Computed values

| Compound | Symmetry | Functional | Result |
|---|---|---|---|
| Ba6Ge5N2 | Pmmn | r2SCAN meta-GGA | average net Bader charge per Ba atom 1.24 e; average net Bader charge per Ge atom -0.79 e; average net Bader charge per N atom -1.72 e |
| ScMgRhIn3 | Pmma | r2SCAN meta-GGA | average net Bader charge per Sc atom 1.48 e; average net Bader charge per Mg atom 1.55 e; average net Bader charge per Rh atom -1.59 e; average net Bader charge per In atom -0.48 e |
| monoclinic Tl2InCrBr6 | P2_1/c, no. 14 | r²SCAN+U+rVV10 | average net Bader charge per Tl atom 0.71 e; average net Bader charge per In atom 0.83 e; average net Bader charge per Cr atom 1.45 e; average net Bader charge per Br atom -0.62 e |
| orthorhombic LiTlTiO3 | Cmcm, no. 63 | r2SCAN meta-GGA | average net Bader charge per Li atom 0.91 e; average net Bader charge per Tl atom 0.71 e; average net Bader charge per Ti atom 2.22 e; average net Bader charge per O atom -1.28 e |
| tetragonal CuIn3As2Se2 | P-4m2, no. 115 | r²SCAN+rVV10 | average net Bader charge per Cu atom 0.41 e; average net Bader charge per In atom 0.93 e; average net Bader charge per As atom -0.83 e; average net Bader charge per Se atom -0.76 e |
| monoclinic BaSr7Cu3Co5O24 | Cm, no. 8 | r²SCAN+U | average net Bader charge per Ba atom 1.58 e; average net Bader charge per Sr atom 1.64 e; average net Bader charge per Cu atom 1.42 e; average net Bader charge per Co atom 1.74 e; average net Bader charge per O atom -1.08 e |
| cubic Cs2PoBr6 | Fm-3m, no. 225 | r²SCAN+rVV10 | average net Bader charge per Cs atom 0.86 e; average net Bader charge per Po atom 1.64 e; average net Bader charge per Br atom -0.56 e |
| hexagonal CaRh2Zn3 | P6/mmm, no. 191 | r2SCAN meta-GGA | average net Bader charge per Ca atom 1.42 e; average net Bader charge per Rh atom -0.83 e; average net Bader charge per Zn atom 0.08 e |
| orthorhombic Y6GaSe4 | Cmcm, no. 63 | r²SCAN+rVV10 | average net Bader charge per Y atom 1.49 e; average net Bader charge per Ga atom -2.39 e; average net Bader charge per Se atom -1.64 e |
| trigonal TiRu3Be8 | P3m1, no. 156 | r2SCAN meta-GGA | average net Bader charge per Ti atom 1.39 e; average net Bader charge per Ru atom -2.30 e |
| triclinic K2UBrCl6 | P1, no. 1 | r²SCAN+U | average net Bader charge per K atom 0.88 e; average net Bader charge per U atom 2.53 e; average net Bader charge per Br atom -0.81 e; average net Bader charge per Cl atom -0.58 e |
| hexagonal Sc2PdAl3 | P6_3/mmc, no. 194 | r2SCAN meta-GGA | average net Bader charge per Sc atom 1.42 e; average net Bader charge per Pd atom -3.04 e; average net Bader charge per Al atom 0.06 e |